{"formula": "diamond (C)", "case": "O_C-Mg_C associate, +2 charge state, spin-1, near-C_3v symmetry", "xc": "r2SCAN on HSE06 geometries", "net spin on all the C atoms [electrons]": 1.88, "net spin on all the Mg atoms [electrons]": 0.12, "net spin on all the O atoms [electrons]": 0.00}
{"formula": "4H-SiC", "case": "N_C-Mg_Si associate, 4H, q = +1, S = 1, C(h) and Si(k) sites, approx. Cs point group", "xc": "PBEsol on HSE06 geometries", "net spin on all the C atoms [electrons]": 1.76, "net spin on all the Mg atoms [electrons]": 0.08, "net spin on all the N atoms [electrons]": 0.01, "net spin on all the Si atoms [electrons]": 0.15}
{"formula": "monoclinic HfO2", "sg": "P21/c", "case": "C on O's site next to W on Hf's site, charge -1, spin 1/2, on the O site with 4 Hf at a mean 2.20 Å, about C1 symmetry", "xc": "r2SCAN on HSE06 geometries", "net spin on all the C atoms [electrons]": -0.05, "net spin on all the Hf atoms [electrons]": 0.04, "net spin on all the O atoms [electrons]": 0.21, "net spin on all the W atoms [electrons]": 0.80}
{"formula": "monoclinic ZrO2", "case": "N_O-C_O associate, defect charge 0, S = 1/2, O positions (4 × Zr, d_avg = 2.21 Å) and (3 × Zr, d_avg = 2.09 Å), ~C1 point symmetry", "xc": "DD-PBE0 on HSE06 geometries", "remark": "this charge is never the stable one", "net spin on all the C atoms [electrons]": 0.35, "net spin on all the N atoms [electrons]": 0.35, "net spin on all the O atoms [electrons]": 0.11, "net spin on all the Zr atoms [electrons]": 0.18}